Simulation summary

With scalar-relativistic r2SCAN, we obtain for the isolated neutral Ag–Ir diatomic system (putative electronic ground state) an energy of the next electron configuration found above the lowest at 1.6 Å separation of 0.23 eV, an energy of the next electron configuration found above the lowest at 1.8 Å separation of 0.04 eV, an energy of the next electron configuration found above the lowest at 2 Å separation of 0.12 eV, an energy of the next electron configuration found above the lowest at 2.2 Å separation of 0.09 eV and an energy of the next electron configuration found above the lowest at 2.4 Å separation of 0.06 eV.
Calculations on the gas-phase dissociative ionization e⁻ + SiHMe3 → SiMe3⁺ + H + 2 e⁻ with PBE0-D3(BJ)//ωB97X-D3(BJ) (remark: not checked against measurements) yield a thermochemical reaction threshold ΔE(0 K) of 10.03 eV.
Calculations on NH3 adsorbed on Ru(0001) precovered with 5.9 N per nm² (1.02 nm² cell) with RPBE//rev-vdW-DF2 (remark: the same calculation in rev-vdW-DF2 missed its lab check on clean surfaces) yield a chemisorption or physisorption energy (negative if bound) of -0.92 eV and a change in E$_{ads}$ with respect to the pristine surface (positive = less strongly bound) of -0.28 eV.
With harmonic transition-state theory on r2SCAN+rVV10//rev-vdW-DF2, we obtain for the reaction Ti(N(CH3)2)(NH2)* → Ti(HN(CH3)2)(NH)* on N/Ti-terminated TiN(100) (remark: the same calculation in rev-vdW-DF2 missed its lab check on barriers) a base-10 logarithm of the forward reaction rate constant in s⁻¹ at 200 °C of -9.8, a base-10 logarithm of the forward reaction rate constant in s⁻¹ at 300 °C of -5.6, a base-10 logarithm of the forward reaction rate constant in s⁻¹ at 400 °C of -2.6 and a log10 of the reverse rate coefficient in s⁻¹ at 300 °C of 5.4.
Calculations on the first intermediate in the aqueous cleavage of the Ge-O bond of GeF3-OSiH3 (a cluster model of SiGe's oxide) by OH⁻ (3 further explicit waters, etchant at 1 mol/L, associative path; at this point: adduct) with B3LYP-D4/C-PCM yield a Ge-O bond distance (bond to the leaving group) of 1.800 angstrom.
With r2SCAN+rVV10, we obtain for HfCl4 adsorbed on a full inhibitor layer of 1,2-ethanedithiol (bound by ethanedithiol → C2H4* + 2 S* + H2; 2.0 per nm²) on W(110) (clean surface) (surface cell area 1.48 nm²) (remark: not checked against measurements; the inhibitors move aside, over an unknown barrier) a molecular adsorption energy (negative if bound) of -1.15 eV.
With r2SCAN, we obtain for an O atom (bonded to 2 Al at 1.80 to 1.82 Å and 1 Ti at 1.91 Å; 2.5 Å from the defect's centre; 1.8 Å into the amorphous Al2O3 from the electrode's outer plane) at an O vacancy (1.9 Å into the amorphous Al2O3 from the electrode's outer plane) in a stack of TiN(001)/a-Al$_{2}$O$_{3}$/TiN(001) (+5.2 O/nm²) (remark: one small model of the interface; the stack has a lower, rebuilt form) a topological (Bader) charge of O in the ground state of -1.55 e and an on-site electron population difference, core-hole state minus ground state, in bands within ~1 eV of E$_{F}$ of 0.00.
Calculations on Ga$_{2}$O$_{3}$ (gallia) (C2/m, no. 12) (β-Ga2O3 structure, b < c < a, β = 104°, uniaxial tensile stress along [100]) with PBEsol yield a tensile stress (true) at 1% extension of 1.37 GPa, a tensile stress (true) at 2.5% extension of 3.50 GPa, a tensile stress (true) at 5% extension of 6.79 GPa, a tensile stress (true) at 7.5% extension of 9.64 GPa, a tensile stress (true) at 8.8% extension of 10.6 GPa and a tensile stress (true) at 10% extension of 11.3 GPa.
With rev-vdW-DF2, we obtain for an ordered monolayer of the phosphonic acid C11H23O3P (R-PO(OH)2 → RPO3H* + ½ H2, R = undec-10-enyl) on adsorbate-free Co(0001) surface (surface density 4.76 molecules per nm², 1 in each cell) a number of gauche defects in the tails of 0 per cell, an average number of bonds between adsorbate and surface, N$_{b}$ of 3 per molecule and a bond length ⟨r(O_mol–Co_surf)⟩ of 2.15 angstrom.
Calculations on the reaction Si-O + HF → Si-F + H-O of one molecule with one Si-O bond in amorphous SiO2 (at one 1.63 Å bond picked for a low transition state, with the attacked Si bonded to 4 O, and the leaving O to 2 Si at an angle of 125° to the bond) with PBE0-D3(BJ) on r2SCAN+rVV10 geometries (remark: the same calculation in r2SCAN+rVV10 missed its lab check on reaction energies; a learned potential made the glass) yield an energy of the product minus that of the free molecule plus the empty glass of -0.79 eV.
With r2SCAN-D4//ωB97X-D3(BJ), we obtain for gaseous Mo(CO)5(CNMe) (name: pentacarbonyl(methyl isocyanide)molybdenum) (remark: not checked against measurements) an adiabatic ionization energy (AIE) of 7.76 eV.
With r2SCAN, we obtain for H interstitial in 2:1:3 (In:Ga:Zn) amorphous In-Ga-Zn oxide (q = -1, d(H–Zn) = 1.62 Å, d(H–In) = 1.89 Å, d$_{min}$(H···O) = 2.24 Å) (remark: a learned potential made the glass; this method's wavenumbers just missed their lab check) a highest-frequency H vibrational mode (harmonic) of 1567 1/cm and a Bader charge on H of -0.41 e.
Calculations on the reaction SnHBr$_{3}$⁺(g) → SnBr$_{3}$(g) + H⁺(g) with ωB97M-V//ωB97X-D3(BJ) (remark: not checked against measurements) yield a fragmentation energy at 0 K of 6.17 eV.
Calculations on the vapor-phase conversion of Ga(CH$_{3}$)$_{3}$ and Si$_{2}$H$_{6}$ into GaH(CH$_{3}$)$_{2}$ and CH$_{3}$SiH$_{2}$SiH$_{3}$ by exchange of ligands with transition-state theory with Eckart tunneling on PW6B95-D3(BJ)//ωB97X-D3(BJ) (remark: not checked against measurements) yield a log₁₀ of the rate coefficient in cm³ molecule⁻¹ s⁻¹ at 100 °C in the high-pressure limit of -29.9, a log₁₀ of the rate coefficient in cm³ molecule⁻¹ s⁻¹ at 200 °C in the high-pressure limit of -26.6, a log₁₀ of the rate coefficient in cm³ molecule⁻¹ s⁻¹ at 300 °C in the high-pressure limit of -24.5 and a log₁₀ of the rate coefficient in cm³ molecule⁻¹ s⁻¹ at 400 °C in the high-pressure limit of -23.0.
With r2SCAN, we obtain for interstitial H in 4H-SiC (P63mc) (in its lowest form at each charge) (remark: not checked against measurements) a lowest principal value of the elastic dipole tensor for q = -1, E$_{F}$ = E$_{VBM}$ (positive = expansive) of 2.1 eV, a middle eigenvalue of the elastic dipole tensor, charge state -1, E$_{F}$ at the valence band maximum (positive for lattice expansion) of 2.1 eV and a most positive principal value of the elastic dipole tensor for charge state -1, Fermi level pinned at the VBM (positive for an expansive defect) of 6.9 eV.
With transition-state theory on rev-vdW-DF2//r2SCAN+rVV10, we obtain for the reaction Hf(NMe2)4 → Hf(NMe2)3* + NMe2* (Hf(NMe2)4 = tetrakis(dimethylamido)hafnium) at a full inhibitor layer of 1,3-dimethylimidazol-2-ylidene (bound by IMe → C5H7N2* + ½ H2; 3.4 per nm²), less one molecule per cell, on Cu(111) (clean surface) (1.48 nm² periodic slab, gas held at 10 Pa) (remark: not checked against measurements; the inhibitors move aside, over an unknown barrier; the product can fall back, so it assumes a further step that takes 1 s; with estimated vibrations) a log10 of the site-normalized net reaction rate in s⁻¹ at 150 °C, with competing channels neglected of -38.6, a log10 of the site-normalized net reaction rate in s⁻¹ at 250 °C, with competing channels neglected of -34.7 and a log10 of the site-normalized net reaction rate in s⁻¹ at 350 °C, with competing channels neglected of -32.1.
Calculations on solid Zr(C11H19O4)2(OtBu)2 (C11H19O4 has SMILES CC(C)(C)OC(=O)C=C([O-])OC(C)(C)C) (molecular crystal, P$\bar{1}$, Z = 4 (primitive cell), ordered model of the disordered structure) with rev-vdW-DF2 (remark: this method missed its lab check on differences between like compounds; this functional's sublimation energies depend on the pseudopotentials) yield a static sublimation energy without vibrational contributions of 158.5 kJ/mol, a latent heat of sublimation at 298 K, estimated by subtracting 2RT from the static energy of 153.5 kJ/mol, an energy required to separate the crystal into isolated molecules frozen at their crystal geometry of 166.4 kJ/mol and a ΔE$_{relax}$ (isolated molecule, crystal geometry → optimized geometry) of -7.9 kJ/mol.
With ωB97M-V/SMD//B3LYP-D4, we obtain for Ge–Ge bond rupture on H₂O attack in aqueous medium (germanium represented by the cluster Ge(GeH$_{3}$)$_{3}$–GeH$_{3}$) (microsolvated by 3 additional waters, in pure water, direct adduct-free channel) (remark: this method missed its lab check; no saddle was found, so a constrained structure stands in for it) an electronic energy of the first transition state relative to the separated reactants (Ge-O forms, Ge-Ge breaks and H transfer) of 148.3 kJ/mol.
With PBEsol (partly with r2SCAN force constants) + T-matrix and Boltzmann transport, we obtain for a substitutional Co impurity at the Mg site in rock-salt magnesia (N$_{defect}$ = 1e20 cm^-3, charge state +1, free-carrier scattering omitted) (remark: the same calculation in r2SCAN missed its lab check on dopants that give free carriers; the defect's scattering is probably a little low) an average rate of phonon scattering by defects at 2 THz from bond-stiffness changes alone of 0.010 ns⁻¹, an average rate of phonon scattering by defects at 3 THz from bond-stiffness changes alone of 0.092 ns⁻¹, an average rate of phonon scattering by defects at 4 THz from bond-stiffness changes alone of 0.62 ns⁻¹, an average rate of phonon scattering by defects at 6 THz from bond-stiffness changes alone of 12 ns⁻¹, an average rate of phonon scattering by defects at 8 THz from bond-stiffness changes alone of 60 ns⁻¹ and an average rate of phonon scattering by defects at 12 THz from bond-stiffness changes alone of 89 ns⁻¹.
With r2SCAN+rVV10, we obtain for cerium-alloyed rutile TiO$_{2}$ containing 2 Ce in place of Ti per 8 formula units (disorder modeled by one unstressed quasirandom cell, P1 space group, ideal rutile frame with b ≥ a) (remark: not checked against measurements; the rutile cell is partly reconstructed; the cell is polar, so this may be a frozen ferroelectric's response; undoped rutile TiO2 comes out much too soft; includes local shifts around the defects) an ionic polarization P$_{ion}$ (nominal charges) of 9.2 μC/cm².
With HSE06 + Boltzmann transport with a constant mean free path, we obtain for B2 OsZr (at the r2SCAN equilibrium geometry) (remark: not checked against measurements) a transverse orbital magnetoresistance ratio averaged over three axes for field times mean free path of 100 T nm of 1.1 %, a transverse orbital magnetoresistance ratio averaged over three axes for field times mean free path of 1000 T nm of 51 %, an orbital LMR at B × MFP = 100 T nm (mean of three axes) of 0.14 % and an orbital LMR at B × MFP = 1000 T nm (mean of three axes) of 2.0 %.
With PBEsol (partly with r2SCAN force constants) + T-matrix and Boltzmann transport, we obtain for Ge on Al's site in α-Al2O3 (R-3c) (charge +1, no free-carrier scattering, 1e20 defects/cm³, averaged over directions) (remark: the same calculation in r2SCAN missed its lab check on dopants that give free carriers; the defect's scattering is probably a little low) a phonon thermal conductivity at 200 K of 55.5 W/mK, a phonon thermal conductivity at 400 K of 22.8 W/mK and a phonon thermal conductivity at 600 K of 14.9 W/mK.
With LAK on r2SCAN geometries, we obtain for a Zn atom (bonded to 4 O; 3.72 Å from the defect) at an O vacancy holding one H (charge -1; as H on metal; the missing O was bonded to 4 Zn; nearest metals Zn at 1.3 Å, Zn at 1.7 Å, Zn at 1.7 Å, Zn at 2.8 Å and In at 3.3 Å) in amorphous In-Zn oxide (In:Zn = 1:3) (remark: such values missed their lab check; a learned potential made the glass; it may ionize in a larger cell; metals trap two of the electrons, and in HSE06 such forms are almost never as stable as charge +1; includes a lasting rearrangement of the glass) a C_Q(⁶⁷Zn) of -17.7 MHz.
Calculations on an interstitial Zr atom in diamond cubic elemental silicon (N↑ − N↓ equivalent to 3 μB at q = +1 and 2 μB at q = 0) with HISS (remark: the spin is unsure; such barriers missed their lab check, and real ones can be far lower) yield a Marcus electron-capture barrier, q = +1 of 0.17 eV.
With ωB97M-V//ωB97X-D3(BJ), we obtain for the gas-phase dissociative ionization e⁻ + Fe(chd)(CO)2 → Fe(chd)(CO) + CO⁺ + 2 e⁻ (chd: 1,3-cyclohexadiene) (remark: not checked against measurements; the double hybrid and the other functionals disagree; a ground state's spin is unsure; spin-contaminated) a thermochemical reaction threshold ΔE(0 K) of 15.26 eV.
With ωB97M-V//ωB97X-D3(BJ), we obtain for gaseous Co(tmeda)(SiH3)Cl (tmeda: tetramethylethylenediamine) a ground-state spin multiplicity of 4.
With CCSD(T)//ωB97X-D3(BJ), we obtain for the gas-phase reaction of Al(OSiH$_{3}$) with a free electron to produce Al and the SiH$_{3}$O⁻ anion (remark: not checked against measurements) a thermochemical reaction threshold ΔE(0 K) of 2.73 eV.
Calculations on an O atom (bonded to C and Si, and to Hf of the surface; one of 2 alike) of intact adsorbed Si(OEt)4 on amorphous HfO$_{2}$ surface with OH at an areal density of 6.7 nm⁻² (adsorbate coverage of 0.84 per nm²) with HSE06 ΔSCF on r2SCAN+rVV10 geometries (remark: its lab check passed, but had no case like this; one small patch, and a learned potential made the glass; a bond of the surface opens) yield a binding energy E$_{b}$ of the oxygen 1s level with respect to the vacuum level of the surface without adsorbates (calibrated to one measured line) of 537.29 eV and a ΔBE(O 1s) vs. the substrate peak of 2.94 eV.
With PBE0-D3(BJ)//ωB97X-D3(BJ), we obtain for the gas-phase dissociative electron attachment e⁻ + Ta(NtBu)Br2 → Ta(NtBu)Br + Br⁻ (remark: not checked against measurements; a ground state's spin is unsure) a thermochemical reaction threshold ΔE(0 K) of 1.42 eV.
Calculations on a single Ga atom on freestanding monolayer h-BN with a single B vacancy whose 3 rim atoms are exchanged for O (at the first-order saddle point of the penetration path) with r2SCAN+rVV10 yield a deformation energy of the sheet of 6.48 eV.
Calculations on W(C$_{6}$H$_{6}$)$_{2}$* dissociation to W(C$_{6}$H$_{6}$)* + C$_{6}$H$_{6}$* on Si-terminated WSi$_{2}$(112) (tetragonal phase) with optB88-vdW//rev-vdW-DF2 (remark: the same calculation in rev-vdW-DF2 missed its lab check; the path may rise further; the barrier may be far too high, as the path may not begin at the reactant's lowest pose; only an estimate, as no saddle converged) yield an E$_{a}$ from the adsorbed reactant of 2.08 eV and a transition-state energy referenced to the vapor-phase reactant of 0.70 eV.
Calculations on an O atom (neighbours Zn at 1.97 Å (which has 4 O), Zn at 1.97 Å (4 O), Zn at 2.05 Å (4 O), In at 2.20 Å (6 O)) in amorphous InGaZnO4 (cooled at 270 K/ps) (defect-free, quenched sample 4) with r2SCAN ΔSCF (remark: not checked against measurements; a learned potential made the glass) yield an O 1s core-level shift (CLS) from the mean O binding energy in the pristine film of -0.10 eV.